DFT results

| Formula | Symmetry | System | Method | Remark | Result |
|---|---|---|---|---|---|
| U3Pt3Sn4 | I-43d, cubic | - | HSE06 | not the ground state | density of states within about 0.4 eV of the Fermi energy 0.702 states/eV per atom; spin polarisation in the vicinity of the Fermi level -3.54 %; largest local spin magnetic moment μ_spin 2.127 Bohr magnetons |
| ScCrO4 | Cmcm | Mn substituting for Cr, 1 in 6 | HSE06 | - | density of states within about 0.4 eV of the Fermi energy 0.000 states/eV per atom; total spin moment ms of the cell 7 Bohr magnetons; largest local spin magnetic moment μ_spin 1.595 Bohr magnetons |
| Co8SiGe3 | Pm, monoclinic | - | HSE06 | doubtful: the cells may be in different spin or electronic states, so their differences needn't come from the stated change | density of states within about 0.4 eV of the Fermi energy 0.234 states/eV per atom; spin polarisation in the vicinity of the Fermi level 4.36 %; largest local spin magnetic moment μ_spin 1.642 Bohr magnetons |
| body-centered cubic Au | - | substitutional scandium dopant (ScAu), 1-in-32 replacement | PBEsol | - | density of states within about 0.4 eV of the Fermi energy 0.278 states/eV per atom |